First-principles data

With r²SCAN, we obtain for GaLiO₂ (No. 33) an incompressibility of 95 GPa.